r2SCAN meta-GGA run on amorphous InGaZnO4, In atom (bonded to 5 O; 2.12 Å from the defect) at an O vacancy holding one H (charge +1; as H on metal; the missing O was bonded to 3 In and 1 Ga; nearest metals In at 1.9 Å, In at 2.1 Å, Ga at 2.4 Å, In at 2.4 Å and Ga at 3.3 Å) (remark: such values missed their lab check, which had only other elements; a learned potential made the glass; includes a lasting rearrangement of the glass; the sign means little, as η is near 1) finished: C_Q(¹¹⁵In) = 174 MHz, electric-field-gradient (EFG) asymmetry η = 0.96